{"compound": "orthorhombic Mg3(BO3)2 (magnesium orthoborate)", "space_group": "Pnnm, No. 58", "method": "HSE06", "remark": "with a line 96% as strong at 1211 cm⁻¹", "strongest infrared line in HSE06 [cm⁻¹]": 1300}
{"compound": "tetragonal MgCs2Br2Cl2", "space_group": "I4/mmm, No. 139", "method": "HSE06", "remark": "with a line 94% as strong at 118 cm⁻¹", "strongest infrared line in HSE06 [cm⁻¹]": 157}